Task: estimate the DFT-r2SCAN result for LaPd5Sn2 (Immm).
Answer: average La Bader charge 1.56 e, average Pd Bader charge -0.56 e and average Sn Bader charge 0.62 e

Task: estimate the r2SCAN+rVV10 result for KYZnTe3 (Cmcm).
Answer: average K Bader charge 0.82 e, average Y Bader charge 1.87 e, average Zn Bader charge 0.51 e and average Te Bader charge -1.07 e

Task: estimate the DFT-r2SCAN result for NiPdZn2 (P4/mmm).
Answer: average Ni Bader charge -0.25 e, average Pd Bader charge -0.44 e and average Zn Bader charge 0.35 e

Q: What does DFT-r2SCAN give for Sc3CSb (Cmcm)?
A: The average Sc Bader charge is 1.45 e, the average C Bader charge is -2.37 e and the average Sb Bader charge is -1.83 e.

Task: estimate the r2SCAN+rVV10 result for C7H4O2SZn (C2/c).
Answer: average Zn Bader charge 1.18 e, average H Bader charge 0.06 e, average C Bader charge 0.21 e, average O Bader charge -1.25 e and average S Bader charge -0.36 e

Q: What does DFT-r2SCAN give for Co2In9 (P2_1/c)?
A: The average Co Bader charge is -0.48 e and the average In Bader charge is 0.11 e.

Q: What does r2SCAN+U give for CaV2O4 (Fddd)?
A: The average Ca Bader charge is 1.57 e, the average V Bader charge is 1.92 e and the average O Bader charge is -1.35 e.

Q: What does DFT-r2SCAN give for La3Co2Zn3 (Cmcm)?
A: The average La Bader charge is 1.19 e, the average Co Bader charge is -0.78 e and the average Zn Bader charge is -0.66 e.

Task: estimate the r2SCAN+rVV10 result for Na4PoS (I4_1/amd).
Answer: average Na Bader charge 0.82 e, average Po Bader charge -1.60 e and average S Bader charge -1.68 e

Task: estimate the DFT-r2SCAN result for La5Rh3In2 (I2_13).
Answer: average La Bader charge 1.18 e, average Rh Bader charge -1.61 e and average In Bader charge -0.54 e

Task: estimate the DFT-r2SCAN result for Ni2RhSb (I-4m2).
Answer: average Ni Bader charge 0.02 e, average Rh Bader charge -0.49 e and average Sb Bader charge 0.45 e

Q: What does DFT-r2SCAN give for La3AgGa (Cmcm)?
A: The average La Bader charge is 0.91 e, the average Ag Bader charge is -1.24 e and the average Ga Bader charge is -1.49 e.

Q: What does DFT-r2SCAN give for Ta3Nb4Zn (P4/mmm)?
A: The average Ta Bader charge is -0.07 e, the average Nb Bader charge is 0.23 e and the average Zn Bader charge is -0.71 e.

Q: What does r2SCAN+rVV10 give for C7H9N (Fdd2)?
A: The average C Bader charge is 0.13 e, the average H Bader charge is 0.05 e and the average N Bader charge is -1.31 e.

Task: estimate the DFT-r2SCAN result for La2MgRh4Bi3 (P-4m2).
Answer: average La Bader charge 1.55 e, average Mg Bader charge 1.51 e, average Rh Bader charge -1.02 e and average Bi Bader charge -0.18 e

Q: What does DFT-r2SCAN give for NbW2Ir3 (P4/mmm)?
A: The average Nb Bader charge is 1.15 e, the average W Bader charge is 0.94 e and the average Ir Bader charge is -1.01 e.

Task: estimate the DFT-r2SCAN result for BiGaO4 (Cmmm).
Answer: average Bi Bader charge 2.65 e, average Ga Bader charge 2.05 e and average O Bader charge -1.17 e

Q: What does r2SCAN+rVV10 give for Si2C3H6Cl4 (P-1)?
A: The average Si Bader charge is 2.93 e, the average C Bader charge is -1.04 e, the average H Bader charge is 0.06 e and the average Cl Bader charge is -0.78 e.

Task: estimate the DFT-r2SCAN result for Ti3TaGa2N2 (P3m1).
Answer: average Ti Bader charge 1.45 e, average Ta Bader charge 1.15 e, average Ga Bader charge -0.88 e and average N Bader charge -1.88 e

Task: estimate the DFT-r2SCAN result for ZrSb (Cmcm).
Answer: average Zr Bader charge 1.25 e and average Sb Bader charge -1.25 e

Task: estimate the DFT-r2SCAN result for Y5Mg4Al (P4/mmm).
Answer: average Y Bader charge 1.08 e, average Mg Bader charge -0.87 e and average Al Bader charge -1.95 e

Task: estimate the DFT-r2SCAN result for HfPd2Au4 (C2/m).
Answer: average Hf Bader charge 1.94 e, average Pd Bader charge -0.22 e and average Au Bader charge -0.38 e

Task: estimate the DFT-r2SCAN result for BaCaNi3Ge2 (Pmma).
Answer: average Ba Bader charge 1.15 e, average Ca Bader charge 1.33 e, average Ni Bader charge -0.39 e and average Ge Bader charge -0.66 e

Task: estimate the DFT-r2SCAN result for LaCuO3 (Pbcm).
Answer: average La Bader charge 2.19 e, average Cu Bader charge 1.24 e and average O Bader charge -1.14 e